We ran r²SCAN+rVV10 on a parallel InSe bilayer at 50% of the interlayer displacement from AbbA BccB to AbbA CaaC stacking (under a vertical pressure of 0.5 GPa, sites lettered from the bottom, anions in capitals) (remark: not checked against measurements) and found that its energy (enthalpy) relative to AbbA BccB stacking is 24.67 meV per unit cell and its distance from the top atomic plane of the lower layer to the bottom atomic plane of the upper layer is 3.157 Å.